DFT results

* yttrium gallium garnet (Ia-3d), Mg_Y: r2SCAN with HSE06 band edges (remark: further charges may be stable) (0/-1) acceptor level above the valence band 1.45 eV, (0/-1) acceptor level below the conduction band 3.90 eV
* Cu2MgSnTe4 (copper magnesium tin telluride) (I-42m), Zn_Cu: HSE06 (+1/0) donor level above the valence band 0.90 eV, (+1/0) donor level below the conduction band 0.03 eV
* monoclinic zirconia, Mg_Zr–La_Zr: PBE0 (remark: the host may rearrange around La_Zr–Mg_Zr(-1)) (-1/-3) transition level above the valence band 2.23 eV
* Al2GeO4F2 (Pnma), Ga on Ge's site: HSE06 (remark: further charges may be stable) (0/-1) acceptor level above the valence band 1.32 eV, (0/-1) acceptor level below the conduction band 5.14 eV
* Mg2ZnN2 (magnesium zinc nitride) (I4/mmm), Al_Mg: DD-RSH-CAM (remark: further charges may be stable) (+1/0) donor level above the valence band 1.75 eV, (+1/0) donor level below the conduction band 0.04 eV
* cuprite cuprous oxide, Zn_Cu–Cl_O: HSE06 (remark: Cl_O–Zn_Cu(+2) is lower with its parts further apart) (+2/+1) double donor level above the valence band 0.23 eV, (+2/+1) double donor level below the conduction band 1.80 eV
* cubic gallium arsenide, Va_As–Zn_Ga: r2SCAN (remark: the host may rearrange around Zn_Ga–v_As(-2)) (0/-2) transition level above the valence band 0.87 eV
* Ca4SiN4 (P21/c), Cr_Ca, Wyckoff 4e, x = 0.05, y = 0.08, z = 0.38: HSE06 (remark: further charges may be stable) (+3/+2) triple donor level above the valence band 0.10 eV, (+3/+2) triple donor level below the conduction band 2.36 eV, (+2/+1) double donor level above the valence band 0.75 eV, (+2/+1) double donor level below the conduction band 1.71 eV, (+1/0) donor level above the valence band 1.28 eV, (+1/0) donor level below the conduction band 1.18 eV
* Cu2CdGeTe2Se2 (C2), Al_Ge: HSE06 (0/-1) acceptor level above the valence band 0.04 eV, (0/-1) acceptor level below the conduction band 0.75 eV
* α-BaZn2As2, K_Ba: DD-RSH-CAM (0/-1) acceptor level above the valence band 0.00 eV, (0/-1) acceptor level below the conduction band 0.75 eV
* BaBPO5 (P3221), F on O's site, site 6c at 0.14 0.57 0.7: HSE06 (remark: further charges may be stable) (+1/-1) transition level above the valence band 4.38 eV, (+1/-1) transition level below the conduction band 3.15 eV
* praseodymium oxybromide (P4/nmm), H_i: r2SCAN+rVV10 with HSE06 band edges (remark: 4f levels left out) (+1/-1) transition level above the valence band 3.66 eV, (+1/-1) transition level below the conduction band 1.87 eV
* Zn2SnSiAs4 (I-4), H_i: r2SCAN with HSE06 band edges (+1/-1) transition level above the valence band 0.80 eV, (+1/-1) transition level below the conduction band 0.57 eV
* hafnon (hafnium silicate), La_Hf–B_Si: r2SCAN (0/-1) acceptor level above the valence band 0.56 eV, (-1/-2) double acceptor level above the valence band 1.10 eV
* Ca3Al2N4 (calcium aluminum nitride) (C2/c), N_Al: HSE06 (+2/+1) double donor level above the valence band 1.28 eV, (+2/+1) double donor level below the conduction band 2.46 eV, (+1/0) donor level above the valence band 1.47 eV, (+1/0) donor level below the conduction band 2.28 eV, (0/-1) acceptor level above the valence band 1.83 eV, (0/-1) acceptor level below the conduction band 1.92 eV
* Sr6ZrO8 (Fm-3m), Sr vacancy: r2SCAN with HSE06 band edges (-1/-2) double acceptor level above the valence band 1.55 eV, (-1/-2) double acceptor level below the conduction band 3.75 eV